Calculated properties

r2SCAN with HSE06 band edges run on IGZO (space group R3m), Be(Ga) center, with the pure elements as reservoirs (remark: not checked against measurements) finished: formation energy with Fermi level in mid gap = 0.84 eV, most stable charge with Fermi level in mid gap = -1 e
r2SCAN-D4//ωB97X-D3(BJ) run on gas-phase dissociation AlEtCl → AlCl + C2H5 (remark: not checked against measurements) finished: bond dissociation energy at 0 K = 1.34 eV
B3LYP-D4/C-PCM run on the second transition state in the aqueous cleavage of the Si-N bond of Si(NH2)(OH)2-N(SiH3)2 (a cluster model of silicon nitride) by water (helped by H3PO4), 3 further explicit waters, etchant at 1 mol/L, associative path; at this point: H transfer finished: Si-N distance (bond to the leaving group) = 1.757 Å, magnitude of the imaginary frequency = 173 cm-1
PBEsol on HSE06 geometries run on aluminium nitride, H(i)-N(i) complex, charge -1, spin 1/2, about Cs symmetry, nucleus: N with 4 Al at 1.82 to 2.00 Å, 2.34 Å from the atom with the most spin (remark: this charge is never the stable one) finished: isotropic ¹⁴N hyperfine coupling a = 25.2 MHz, axial ¹⁴N hyperfine coupling b (A∥ = a + 2b) = 6.25 MHz, quadrupole coupling eQVzz/h of ¹⁴N = 0.53 MHz, net spin on the atom (in its Voronoi cell) = 0.126 electrons
r2SCAN+rVV10 run on amorphous Al2O3 surface with an OH density of 7.2 nm⁻², bis(ethylbenzene)molybdenum adsorbed, 2.22 nm² cell (remark: one patch of a glass that a learned potential made; the slab has a lower form) finished: shortest distance from the molecule's H to the surface's Al = 2.77 Å, net Bader charge of the adsorbed molecule = 0.02 e
rev-vdW-DF2 run on Al(N(CH3)3) adsorbed at the Al/Sc-terminated (111) face of Al3Sc finished: work function change on adsorption (one adsorbate per 1.16 nm²) = -1.53 eV, highest harmonic wavenumber of the adsorbate = 3030 cm-1
TASK on r2SCAN geometries run on As-doped Si3Ge (P-4m2, 1.5×10²¹ cm⁻³, 4.17% of Si sites substituted), ordered alloy, periodic array of neutral dopants, site beside 2 Si and 2 Ge, at the undoped r2SCAN lattice, site symmetry mm2, no spin-orbit coupling (remark: not checked against measurements; another form is close in energy, and other methods may prefer it) finished: number of free electrons per dopant = 1
r2SCAN+rVV10 run on OH-terminated amorphous SiO2 (4.1 OH nm⁻²), C atom (in a molecule with no bond to the surface; bonded to 2 H and 2 C; C-C 1.52 Å) of intact adsorbed butanal, coverage 0.69 per nm² (remark: one small patch, and a learned potential made the glass; the surface is metastable, as it has a lower form; at best metastable, as a reacted form is lower) finished: bond length C-H = 1.09 Å, height above the adsorbate-free surface's top heavy atom = -0.5 Å
ωB97X-D3(BJ) run on intermediate of the gas-phase protolysis Ir(acac)(cod) + HI → Ir(cod)I + Hacac, singlet, whose only reacting bonds are the old Ir-O and the new Ir-I, off the path; Hacac: acetylacetone (enol), acac: acetylacetonate, cod: 1,5-cyclooctadiene finished: H-O distance (bond that the reaction forms) = 2.46 Å, H-O Mayer bond order (bond that the reaction forms) = 0.00
HISS run on beta-gallium sesquioxide (space group C2/m), C(i) center, net spin 0 μB at charge 0 and 1 μB at charge -1, in a metastable form at charge 0 (remark: this method missed its lab check) finished: transition level above valence band (0/-1) = 4.42 eV, transition level below conduction band (0/-1) = 0.97 eV
transition-state theory on r2SCAN+rVV10 run on amorphous Zn2SiO4, reaction Si-O + HF → Si-F + H-O of one molecule with one Si-O bond, at one 1.63 Å bond picked as typical, with the attacked Si bonded to 4 O, and the leaving O to 1 Si and 2 Zn at angles of 122° and 129° to the bond (remark: not checked against measurements; a learned potential made the glass; other bonds change too; may be several orders of magnitude too high; the search is unsure in glasses with a metal; the molecule is no longer intact at the start; rough, as the saddle's unstable mode wasn't resolved; a higher saddle may lie on the way; no tunnelling or back reaction) finished: log10 of the rate constant in s⁻¹ (once the molecule is beside the bond, 25 °C) = 11.0
rev-vdW-DF2 run on Br-transfer step from adsorbed Al(CH3)Br to the W(110) surface, Al(CH3)Br* → Al(CH3)* + Br* (remark: this method puts whole depositions too far uphill; a bond is so stretched that an adsorbate may be little more than its pieces) finished: reaction energy (each species adsorbed separately) = -0.34 eV
r2SCAN+rVV10 run on monoclinic diarsenic triselenide, Ti(i) center (remark: the spin is unsure; a lower state may be missing) finished: unpaired electrons (charge +4) = 0.0, unpaired electrons (charge +3) = 1, unpaired electrons (charge +2) = 2, unpaired electrons (charge 0) = 0.0, unpaired electrons (charge -2) = 0.0, local moment on the Ti atom (charge +3, in its PAW sphere) = 0.79 μB
r²SCAN run on amorphous mixed oxide of indium, gallium and zinc in the atomic proportions 1:3:6, O atom (neighbours Ga at 1.82 Å (which has 4 O), Zn at 1.98 Å (4 O), Zn at 2.16 Å (4 O), Zn at 2.19 Å (5 O); 2.8 Å from the defect) at an O vacancy holding one H (charge +1; as H on metal; the missing O was bonded to 2 Ga and 2 Zn; nearest metals Ga at 1.9 Å, Zn at 2.1 Å, Zn at 2.5 Å, Ga at 3.0 Å and Zn at 3.1 Å) (remark: such values missed their lab check; a learned potential made the glass; the sign means little, as η is near 1) finished: quadrupole coupling C_Q of ¹⁷O = -3.00 MHz, field-gradient asymmetry η = 0.98
ωB97M-V//ωB97X-D3(BJ) run on gas-phase dissociative ionization e⁻ + Ti(SiMe3)Cl3 → TiCl3 + SiMe3⁺ + 2 e⁻ (remark: not checked against measurements) finished: thermochemical threshold energy at 0 K = 7.94 eV
r²SCAN run on surface obtained by adding 1.7 HF units per nm² to clean Si(100) with p(2×2) dimer buckling, recoil ejection of H from the surface, kick along the outward normal to the H atom, which has 1 H-Si bond to the surface and lies 0.07 Å below the highest atom, 1.18 nm² cell at 0 K (remark: this method missed its lab check on differences between elements' cohesive energies) finished: frozen-atom removal energy (to take neutral H far away with every atom frozen) = 3.48 eV
r2SCAN+rVV10 run on unsupported 8-cation-layer (110) slab cleaved from ferroelectric o-HfO2 (Pca21), polar axis c, with 1 H2O taken up on each face per 36 Å² cell (remark: not checked against measurements) finished: mean bond length in cation layer 1 (counted from the surface, mean of both faces) = 2.086 Å, mean bond length in cation layer 2 (counted from the surface, mean of both faces) = 2.125 Å, mean bond length in cation layer 3 (counted from the surface, mean of both faces) = 2.125 Å, mean bond length in cation layer 4 (counted from the surface, mean of both faces) = 2.129 Å
HSE06 on r2SCAN+rVV10 geometries run on wurtzite GaN with 4.17% Li and 8.33% Zr on the cation sublattice, stress-free, one quasi-random Ga42Zr4Li2N48 cell, uniform polarization reversal through the layered hexagonal structure finished: theoretical band gap (at the transition state) = 2.48 eV
r2SCAN+rVV10//rev-vdW-DF2 run on BH3 adsorbed on Rh(111) with an Cl precoverage of 6.0 nm⁻², 1.01 nm² cell (remark: the same calculation in rev-vdW-DF2 missed its lab check on clean surfaces; the slab's lower magnetic state isn't used) finished: adsorption energy (negative if bound) = -2.28 eV, change in adsorption energy from the clean surface (positive if weaker) = 0.77 eV
r2SCAN+rVV10 run on NH2/NH-terminated amorphous Si3N4 (4.3 NH2/nm², 4.3 NH/nm²), GeH4 adsorbed, 1.16 nm² cell (remark: one patch of a glass that a learned potential made; the slab has a lower form) finished: shortest distance from the molecule's Ge to the surface's N = 3.11 Å, net Bader charge of the adsorbed molecule = -0.01 e
r2SCAN + spin-orbit coupling run on YPtGe (space group Pnma), r2SCAN structure, axes b < a < c finished: mean Fermi velocity = 5.54 ×10⁵ m/s
a mean-field microkinetic model on r2SCAN+rVV10//rev-vdW-DF2 (worse than guessing on published processes) run on thermal ALD of Mo on Mo(110) from MoI4, then SiH4, doses: 10 Pa for 2 s then 100 Pa for 10 s, with 5 s purges (remark: this model missed its lab check; self-limited growth, with solid Mo3Si favoured) finished: net Mo growth per cycle (400 °C) = 14 atoms/nm²
r2SCAN+rVV10 run on one W atom on a free-standing 1H-MoSe2 sheet with an isolated Mo vacancy, where it lands (remark: this method missed its lab check) finished: distance from the sheet's mid-plane = 0.00 Å
PBEsol on HSE06 geometries run on C-type yttrium sesquioxide, F(O) center, charge 0, spin 1/2, about C1 symmetry (remark: this charge is never the stable one) finished: net spin on all the F atoms = 0.01 electrons, net spin on all the O atoms = 0.38 electrons, net spin on all the Y atoms = 0.61 electrons
ωB97M-V//ωB97X-D3(BJ) run on gaseous ScCl3(OMe2), name: trichloro(dimethyl ether)scandium finished: change in the cation's energy on relaxing from the neutral's geometry = -0.94 eV
optB88-vdW//rev-vdW-DF2 run on surface step Ru(OH)* + H* → Ru* + H2O* on the Ru(10-11) surface (remark: the same calculation in rev-vdW-DF2 missed its lab check; the saddle is only one stage's, and another may be higher; DFT didn't follow the whole path) finished: activation barrier from the separately adsorbed reactants = 1.41 eV
B3LYP-D4/C-PCM run on third transition structure along the Si–N scission pathway for the aqueous reaction of NH2O⁻ with silicon nitride modeled as a Si(NH2)2(OH)-NHSiH3 cluster, 3 further explicit waters, etchant at 1 mol/L, associative path; at this point: Si-N breaks finished: Si-N distance (bond to the leaving group) = 2.434 Å, magnitude of the imaginary frequency = 132 cm-1
r2SCAN + transition-state theory run on amorphous indium gallium oxide (In:Ga = 1:2 in atomic ratio) with interstitial hydrogen, 180-atom sample no. 3 (remark: a learned potential made the glass; the activation energy is too high, to judge by measurements) finished: log10 of the defect's diffusivity in cm²/s (charge +1, at 100 °C) = -16.2, log10 of the defect's diffusivity in cm²/s (charge +1, at 200 °C) = -13.1, log10 of the defect's diffusivity in cm²/s (charge +1, at 300 °C) = -11.1, log10 of the defect's diffusivity in cm²/s (charge +1, at 400 °C) = -9.7
RPBE + a Boltzmann size-effect model run on Pt2Mo-type VNi2 (space group Immm), averaged over orientations, single crystal with fully diffuse surfaces (remark: not checked against measurements; its bulk resistivity comes from a calculation that missed its lab check) finished: thin-film resistivity at 295 K (5 nm thick) = 35.9 μΩ cm, thin-film resistivity at 295 K (10 nm thick) = 29.9 μΩ cm, thin-film resistivity at 295 K (20 nm thick) = 26.9 μΩ cm, thin-film resistivity at 295 K (50 nm thick) = 25.2 μΩ cm
PBE0-D3(BJ)//ωB97X-D3(BJ) run on gas-phase dissociation GeMe2(OMe) → GeMe(OMe) + CH3 (remark: not checked against measurements) finished: bond dissociation energy at 0 K = 1.60 eV
B2GP-PLYP-D3(BJ)//ωB97X-D3(BJ) run on the gas-phase dissociation GaMe3(OMe2) → GaMe2(OMe2) + CH3 (remark: not checked against measurements) finished: bond dissociation energy at 0 K = 3.30 eV
rev-vdW-DF2//PBE0-D3(BJ) run on the gas-phase reaction AlBrI2 → AlBrI + I (remark: not checked against measurements) finished: reaction enthalpy at 298 K = 302.5 kJ/mol